First-principles data

## SrUO2(TeO3)2 (C2/m, No. 12)
r2SCAN+rVV10 results
formation energy: -2.29 eV/atom